Computed values

Compound	Case	Functional	Remark	Result
pristine monoclinic ZrO2(-111)	O atom (in C5HF6O2; bonded to C, and to Zr of the surface; one of 2 alike) of reacted hexafluoroacetylacetone (enol) (split into C5HF6O2 (on Zr) and H (on O)), coverage 0.75 per nm²	HSE06 ΔSCF on r2SCAN+rVV10 geometries	not checked against measurements; other products may be lower	core-level O 1s binding-energy shift (relative to O bonded to C in gaseous Hhfac) -1.51 eV
amorphous In-Ga-Zn oxide (In:Ga:Zn = 1:1:2)	In atom (neighbours O at 2.03, 2.11, 2.18, 2.22 and 2.31 Å; nearest metal In at 3.00 Å; 2.0 Å from the defect) at an O vacancy (charge +2; the missing O was bonded to 2 In and 2 Zn; nearest metals In at 2.0 Å, Zn at 2.4 Å, In at 2.5 Å, Zn at 3.2 Å and Zn at 3.3 Å)	r2SCAN ΔSCF	not checked against measurements; a learned potential made the glass; includes a lasting rearrangement of the glass; without the cell's charged background, about 0.2 eV higher per unit of positive charge	indium 3d core-level binding energy minus its mean value in the film without defects 0.39 eV
low-density a-SiO2	one NH3 molecule, at one cell's bottleneck, in a ring of 9 Si and 9 O atoms, centred 2.26 Å from the nearest atom of the undisturbed glass, closest contact H to O 2.16 Å	r2SCAN+rVV10	the glass is a bond-switching model; a lower path may be missing	hop length d over the migration barrier 3.6 angstrom; max net atomic shift over the hop (glass atoms only) 0.5 angstrom; hopping barrier for that one jump from its shallower minimum, using coarser settings 0.57 eV; migration energy Em for that individual jump from its deeper side, computed with coarser settings 0.70 eV
CH2C(O)CHCHCHCHCH* → CH2C(O)CHCHCH* + C2H2* on Mo(110)	-	r2SCAN+rVV10//rev-vdW-DF2	the same calculation in rev-vdW-DF2 missed its lab check	activation barrier relative to the adsorbed reactant 0.78 eV